Calculated properties

We ran MACE-MPA-0 (machine-learned potential) on ordered Mg₀.₅Cd₀.₅SnO₃ in Pmn2₁ (biaxial ε∥ = -1.5%, (001) plane) and found that its E_strain is 5.008 meV/atom and its average in-plane normal stress (+ tensile, − compressive) is -4.598 GPa. When CrSi₂ in P6₄22 (+2.4% uniaxial strain parallel to [0001]) is calculated with PET-OMat-S+D3(BJ) (machine-learned potential), the E_strain is 6.271 meV/atom and the stress along the uniaxial loading direction (positive for tension) is 7.269 GPa. We ran PET-MAD-S 1.6+D3(BJ) (machine-learned potential) on Ag2LiCl2Br in P3m1 (-1.5% biaxial strain in the (0001) plane) and found that its E_strain is 1.356 meV/atom and its average in-plane normal stress (+ tensile, − compressive) is -0.743 GPa. When WFe in Cmmm (-1% uniaxial strain parallel to [001]) is calculated with EAM (force field), the E_strain is 1.156 meV/atom and the stress along the uniaxial loading direction (positive for tension) is -2.668 GPa. When Ga₄Al₃As₇ in Cm (biaxial ε∥ = -2.4%, (100) plane) is calculated with MACE-MPA-0 (machine-learned potential), the E_strain is 13.01 meV/atom and the average in-plane normal stress (+ tensile, − compressive) is -3.773 GPa. We ran GFN1-xTB (tight binding) on ordered Ga₀.₇₅Al₀.₁₂₅In₀.₁₂₅P in Pm (+1.6% uniaxial strain parallel to [010]) and found that its E_strain is 1.650 meV/atom and its stress along the uniaxial loading direction (positive for tension) is 1.477 GPa. We ran r²SCAN on Ag₂Se in P2₁2₁2₁ (biaxial ε∥ = -0.75%, (001) plane) and found that its E_strain is 0.354 meV/atom and its average in-plane normal stress (+ tensile, − compressive) is -0.383 GPa. We ran PET-OMat-S (machine-learned potential) on CoAuCu₂Sn₄ in P3m1 (-1% uniaxial strain parallel to [112̄0]) and found that its E_strain is 0.299 meV/atom and its stress along the uniaxial loading direction (positive for tension) is -0.504 GPa. We ran GGA-PBE on a two-dimensional crystal of ordered MoS₀.₅Se₁.₅ (uniaxial Δa/a0 = +3% at fixed transverse dimensions, with a the shortest lattice vector) and found that its E_strain is 9.248 meV/atom and its uniaxial stress (tension positive) is 3.022 N/m. We ran EAM (force field) on PtFeNi6 in Fm-3m (+1.5% biaxial strain in the (001) plane) and found that its E_strain is 2.422 meV/atom and its average in-plane normal stress (+ tensile, − compressive) is 2.205 GPa. We ran PET-OMat-S (machine-learned potential) on Si₅P₆O₂₅ in R3̄ (biaxial ε∥ = +2.4%, (0001) plane) and found that its E_strain is 5.647 meV/atom and its average in-plane normal stress (+ tensile, − compressive) is 3.051 GPa. We ran HSE on Zn₄S₃O in P3m1 (biaxial ε∥ = +1%, (0001) plane) (remark: doubtful: it includes the strain energy of another functional's geometry) and found that its E_strain is -2.573 meV/atom. We ran SevenNet-0 (machine-learned potential) on BaPbSn₂O₆ in Pmm2 (biaxial ε∥ = +1%, (100) plane) and found that its E_strain is 2.267 meV/atom and its average in-plane normal stress (+ tensile, − compressive) is 2.442 GPa. When β-Ga2O3 in C2/m (-1% biaxial strain in the (100) plane) is calculated with PET-OMAD-S (machine-learned potential), the E_strain is 1.548 meV/atom and the average in-plane normal stress (+ tensile, − compressive) is -2.361 GPa. When AgAuCd₂Bi₂ in R3m (biaxial ε∥ = -0.5%, (0001) plane) is calculated with SevenNet-l3i5 (machine-learned potential), the E_strain is 0.130 meV/atom and the average in-plane normal stress (+ tensile, − compressive) is -0.162 GPa. When tiemannite (HgSe) (biaxial ε∥ = +1.2%, (001) plane) is calculated with DFT-LDA, the E_strain is 0.846 meV/atom and the average in-plane normal stress (+ tensile, − compressive) is 0.427 GPa. We ran r²SCAN on La₂SSe₂ in P6̄m2 (biaxial ε∥ = -1.5%, (101̄0) plane) and found that its E_strain is 3.468 meV/atom and its average in-plane normal stress (+ tensile, − compressive) is -1.082 GPa. When LiNbO3-type InFeO₃ (biaxial ε∥ = -1%, (112̄0) plane) is calculated with GGA-PBEsol (remark: not the ground state; doubtful), the E_strain is 1.613 meV/atom and the average in-plane normal stress (+ tensile, − compressive) is -2.156 GPa. When half-Heusler TiCoSb in F-43m (+1.2% biaxial strain in the (111) plane) is calculated with GGA-PBE, the E_strain is 3.472 meV/atom and the average in-plane normal stress (+ tensile, − compressive) is 2.864 GPa. We ran PET-OMat-S (machine-learned potential) on Cd₄ZnHgTe₆ in Pm (uniaxial [010] strain of +2.25%, laterally clamped) and found that its E_strain is 3.136 meV/atom and its stress along the uniaxial loading direction (positive for tension) is 1.238 GPa. We ran SevenNet-l3i5 (machine-learned potential) on Ag₂ZnPbS₄ in I4̄2m (biaxial ε∥ = -1.2%, (100) plane) and found that its E_strain is 0.858 meV/atom and its average in-plane normal stress (+ tensile, − compressive) is -0.469 GPa. We ran r²SCAN on ordered Sn₀.₂₅Si₀.₇₅ in P3m1 (+1.2% uniaxial strain parallel to [11̄00]) and found that its E_strain is 1.421 meV/atom and its stress along the uniaxial loading direction (positive for tension) is 1.627 GPa. When LuN in Fm3̄m (biaxial ε∥ = +0.8%, (001) plane) is calculated with PET-OMat-S (machine-learned potential), the E_strain is 1.996 meV/atom and the average in-plane normal stress (+ tensile, − compressive) is 2.922 GPa. We ran GGA-PBEsol on KSrZrNbO₆ in P4/nmm (biaxially strained by +2.25% in the (001) plane, cell otherwise fixed) and found that its E_strain is 16.91 meV/atom and its average in-plane normal stress (+ tensile, − compressive) is 8.743 GPa. We ran PET-OMAD-S (machine-learned potential) on ZrMoN₂ in P6̄m2 (biaxial ε∥ = -1%, (0001) plane) and found that its E_strain is 2.769 meV/atom and its average in-plane normal stress (+ tensile, − compressive) is -4.230 GPa. When Sr₂PbTiO₆ in P4mm (applied [110]–[001] shear of +4.5%) is calculated with PET-OMat-S (machine-learned potential), the E_strain is 2.729 meV/atom and the shear stress τ is 1.422 GPa. When monoclinic ZrO2 in P21/c (-2.25% biaxial strain in the (010) plane, other dimensions held) is calculated with rigid-ion Morse (force field), the E_strain is 15.37 meV/atom and the average in-plane normal stress (+ tensile, − compressive) is -9.957 GPa. When Cd₃Se₂Te in Cmc2₁ (-3.6% uniaxial strain parallel to [100]) is calculated with r²SCAN, the E_strain is 5.427 meV/atom and the stress along the uniaxial loading direction (positive for tension) is -1.576 GPa. We ran GGA-PBE on tetragonal BaTiO₃ in P4mm (biaxial ε∥ = +1.5%, (001) plane) and found that its E_strain is 4.168 meV/atom and its average in-plane normal stress (+ tensile, − compressive) is 3.380 GPa. We ran PET-OMAD-S (machine-learned potential) on Sr₂AgGaO₄ in P4/mmm (applied [110]–[001] shear of +3%) and found that its E_strain is 0.705 meV/atom and its shear stress τ is 0.469 GPa. We ran PBE+D3(BJ) on In₆Ga₆TeS₂Se₉ in P31m (biaxially strained by +3.6% in the (0001) plane, cell otherwise fixed) and found that its E_strain is 18.18 meV/atom and its average in-plane normal stress (+ tensile, − compressive) is 2.831 GPa. When wurtzite Si₀.₅Ge₀.₅ in P6₃mc (-1.2% uniaxial strain parallel to [112̄0]) is calculated with PET-OMAD-S (machine-learned potential), the E_strain is 1.266 meV/atom and the stress along the uniaxial loading direction (positive for tension) is -1.588 GPa.